Simulation summary

At the HSEsol level, Hf3VNi4 (P4/mmm) shows a DOS near EF (about ±0.2 eV) of 0.496 states/eV per atom, a spin polarization P close to the Fermi level of 0.24 % and a maximum site-projected spin moment of 2.048 μ_B.
According to mBEEF, V5Ru2Fe (I4/mmm, no. 139) (uniaxial [001] strain of +2%, laterally clamped) has a DOS near EF (about ±0.2 eV) of 0.736 states/eV per atom.
According to r2SCAN+rVV10, Hf2NbSe2Te4 (P3m1, no. 156) has a DOS near EF (about ±0.2 eV) of 0.374 states/eV per atom.
According to DFT-r2SCAN, LiIr2AgO6 (R3) has a DOS near EF (about ±0.2 eV) of 0.618 states/eV per atom.
According to DFT-HSE06, TiNb3Ga4 (Pmm2, no. 25) (+2% (001) biaxial strain) has a DOS near EF (about ±0.2 eV) of 0.337 states/eV per atom.
According to SCAN+rVV10, Mo3Se2S2 (C2/m, no. 12) has a DOS near EF (about ±0.2 eV) of 0.655 states/eV per atom.
At the DFT-r2SCAN level, Y2Mn3CoSn4 (P-4m2, no. 115) shows a DOS near EF (about ±0.2 eV) of 0.496 states/eV per atom, a spin polarization P close to the Fermi level of -45.11 % and a maximum site-projected spin moment of 3.958 μ_B.
According to DFT-r2SCAN, ScCo (Cmcm) has a DOS near EF (about ±0.2 eV) of 0.850 states/eV per atom and an average vF of 1.795 10⁵ m/s.